Computed values

Task: estimate the DD-PBE0 result for interstitial oxygen in amorphous indium gallium zinc oxide (In:Ga:Zn = 1:3:2) (E_F at the CBM, referenced to ½O₂) (remark: a learned potential made the glass; not checked against measurements, and a related check on crystals missed).
Answer: site-to-site variation (standard deviation) of ΔH_f for the defect with charge 0 0.20 eV and site-to-site variation (standard deviation) of ΔH_f for the defect with charge -2 0.34 eV

Q: What does HSE06 hybrid DFT give for N on O's site in amorphous InGaZnO4 (at an O site originally bonded to Ga at 1.88 Å, Ga at 1.96 Å, Zn at 2.08 Å, In at 2.28 Å) (remark: a learned potential made the glass; not checked against measurements, and a related check on crystals missed; one site in one model)?
A: The (+1/-1) transition level above the valence band is 1.90 eV.